According to DFT (r2SCAN), an O atom (bonded to 1 In and 2 Ga; 2.51 Å from the defect) at interstitial H (charge +1; as a hydroxyl; nearest metals Ga at 2.3 Å, In at 2.5 Å, Ga at 2.5 Å, Zn at 2.6 Å and Ga at 2.7 Å) in a-InGaZnO₄ (cooling rate 270 K/ps) (remark: such values missed their lab check; a learned potential made the glass) has an oxygen-17 quadrupolar coupling C_Q of 5.47 MHz and a quadrupolar asymmetry of 0.69.